Calculated properties

Compound & Symmetry & System & Functional & Remark & Result \\
\hline
B$_{12}$Lu & #225 & - & HISS & - & density of states within about 0.4 eV of the Fermi level 0.061 states/eV per atom \\
Hf2TiMo9 & Immm & - & r2SCAN+SOC & - & density of states within about 0.4 eV of the Fermi level 0.641 states/eV per atom \\
Co$_{2}$Ge$_{3}$Ni$_{5}$Si & #156 & - & PBEsol+SOC & - & density of states within about 0.4 eV of the Fermi level 0.664 states/eV per atom \\
AlAs$_{3}$GaIn$_{4}$N$_{3}$ & #8 & - & PBEsol & - & density of states within about 0.4 eV of the Fermi level 0.192 states/eV per atom \\
Al$_{3}$O$_{2}$SY$_{9}$ & #164 & uniaxial strain ε = +1.5% along [0001] & LDA & - & density of states within about 0.4 eV of the Fermi level 0.625 states/eV per atom \\
AlC$_{3}$Cr$_{2}$Zr$_{2}$ & #194 & at the lattice parameters of Ti$_{2}$Cr$_{2}$AlC$_{3}$ & PBEsol & - & density of states within about 0.4 eV of the Fermi level 0.550 states/eV per atom \\
CrCuPd$_{2}$ & #69 & - & r2SCAN & - & density of states within about 0.4 eV of the Fermi level 0.658 states/eV per atom; largest spin moment on one atom 3.505 μB \\
Pd3In7 & Im-3m & - & r2SCAN & doubtful & density of states within about 0.4 eV of the Fermi level 0.271 states/eV per atom \\
GeSi10C3 & R3m & - & r2SCAN+rVV10 & - & density of states within about 0.4 eV of the Fermi level 0.117 states/eV per atom \\
GeO$_{4}$W & #113 & - & PBEsol & - & density of states within about 0.4 eV of the Fermi level 0.394 states/eV per atom \\
CoCr$_{13}$Ir$_{2}$ & #123 & at the lattice parameters of Fe$_{13}$CoIr$_{2}$ & vdW-DF2 & doubtful & density of states within about 0.4 eV of the Fermi level 1.083 states/eV per atom; spin polarisation near the Fermi level 11.80 %; largest spin moment on one atom 1.278 μB \\
Ti3Ru2Ir & P4/mmm & - & rSCAN & - & density of states within about 0.4 eV of the Fermi level 0.755 states/eV per atom \\
Ga$_{2}$N$_{3}$P$_{3}$Sb$_{4}$ & #156 & - & r2SCAN+SOC & - & density of states within about 0.4 eV of the Fermi level 0.349 states/eV per atom \\
MoPt$_{2}$Se$_{8}$Sn & #10 & - & r2SCAN & - & density of states within about 0.4 eV of the Fermi level 0.337 states/eV per atom \\
ordered Mg$_{2}$PdGa$_{0.5}$Al$_{0.5}$ & #189 & - & TPSS & doubtful: the k-mesh, or the interpolation on it, may be too coarse & density of states within about 0.4 eV of the Fermi level 0.290 states/eV per atom \\
Fe$_{2}$MnSi & #123 & moments aligned in the same direction & TASK & - & density of states within about 0.4 eV of the Fermi level 0.451 states/eV per atom; spin polarisation near the Fermi level 88.66 %; largest spin moment on one atom 3.379 μB \\
GeMoTi & #62 & - & LDA & - & density of states within about 0.4 eV of the Fermi level 0.572 states/eV per atom \\
AuHgNi$_{10}$ & #12 & under +6.75% shear between [010] and [100] & r2SCAN & - & density of states within about 0.4 eV of the Fermi level 1.042 states/eV per atom; spin polarisation near the Fermi level -68.45 %; largest spin moment on one atom 0.762 μB \\
As$_{5}$Bi$_{2}$Ga$_{6}$In & #44 & biaxially strained by +2.25% in the (001) plane & MS1 & - & density of states within about 0.4 eV of the Fermi level 0.073 states/eV per atom \\
ordered Ti$_{4}$Mo$_{0.5}$W$_{0.5}$Co$_{3}$ & #139 & - & r2SCAN & doubtful: a missing or small moment may come from starting with too little spin, or none & density of states within about 0.4 eV of the Fermi level 0.954 states/eV per atom \\
MoO$_{2}$ & #205 & under +1.2% shear between [001] and [110] & r2SCAN & - & density of states within about 0.4 eV of the Fermi level 0.232 states/eV per atom; spin polarisation near the Fermi level 96.78 %; largest spin moment on one atom 1.925 μB; energy relative to the unstrained cell 0.578 meV/atom; shear stress 1.495 GPa \\
NbS$_{3}$Se$_{5}$W$_{3}$ & #156 & biaxially strained by +2% in the (0001) plane & r2SCAN+D3(BJ) & - & density of states within about 0.4 eV of the Fermi level 0.234 states/eV per atom; energy relative to the unstrained cell 11.86 meV/atom; mean in-plane stress, positive in tension 4.759 GPa \\
CrHf$_{2}$Si$_{2}$ & #12 & antiferromagnetic order between adjacent (010) planes & MS1 & - & density of states within about 0.4 eV of the Fermi level 0.544 states/eV per atom; largest spin moment on one atom 2.098 μB \\
HfIr$_{2}$Sc & #131 & uniaxial strain ε = +3.6% along [100] & vdW-DF3-opt2 & doubtful: the cells may differ in a second way, such as a distortion that only some of them made, so their differences needn't come from the stated change & density of states within about 0.4 eV of the Fermi level 0.574 states/eV per atom \\
Ta3WTi2C6 & P-3m1 & +0.5% uniaxial strain along [11-20] & r2SCAN & - & density of states within about 0.4 eV of the Fermi level 0.317 states/eV per atom; energy relative to the unstrained cell 0.438 meV/atom; uniaxial stress, positive in tension 2.488 GPa \\
AuFe$_{2}$Ru$_{9}$ & #123 & - & PBEsol+SOC & - & density of states within about 0.4 eV of the Fermi level 1.196 states/eV per atom; largest spin moment on one atom 1.527 μB; largest orbital moment on one atom, in size 0.047 μB \\
Co$_{8}$Ta$_{3}$W & #160 & non-spin-polarized & PBEsol & - & density of states within about 0.4 eV of the Fermi level 1.483 states/eV per atom; energy relative to the ferromagnetic start 0.99 meV per Co atom \\
Ta2MnPd9 & I4/mmm & +1.2% uniaxial strain along [100] & HSE06 & not the ground state & density of states within about 0.4 eV of the Fermi level 0.391 states/eV per atom; spin polarisation near the Fermi level 12.62 %; largest spin moment on one atom 4.568 μB; uniaxial stress, positive in tension 2.739 GPa \\
AsIn$_{3}$NSb & #8 & ordering with Cm symmetry, 67% of pairs unlike & HSE06 & - & density of states within about 0.4 eV of the Fermi level 0.144 states/eV per atom \\
ordered Al$_{0.25}$Ga$_{0.75}$SnS & #6 & at 4.5 GPa & r2SCAN+rVV10 & doubtful: the cells may differ in a second way, such as a distortion that only some of them made, so their differences needn't come from the stated change & density of states within about 0.4 eV of the Fermi level 0.245 states/eV per atom \\
Co2Cu2In2BiSb & P1 & - & HSE06 & - & density of states within about 0.4 eV of the Fermi level 0.372 states/eV per atom \\
Hf$_{2}$Pt$_{6}$Sc$_{3}$Ta & #65 & - & optB88-vdW & - & density of states within about 0.4 eV of the Fermi level 0.828 states/eV per atom \\